At the HSE06 with independent particles level, Tl2VF5 in P4/mmm shows a Abbe number on HSE06's bands of 34.1, an electronic permittivity by independent particles on HSE06's bands of 2.84 and an absorption coefficient at 193 nm on HSE06's bands of 29.00 per μm.

According to HSE06 with independent particles, ScAgRb2F6 in Fm-3m has a Abbe number on HSE06's bands of 77.6 and an electronic permittivity by independent particles on HSE06's bands of 2.22.